Calculated properties

KPuGeS3 (P21/m, No. 11) / r2SCAN+rVV10 shifted to the HSE06 gap / 589 nm refractive index for polarization 26° off the c-axis 2.33 / refractive index at 589 nm in a direction 42° from the a axis 2.65 / RI at 589 nm (along b) 3.15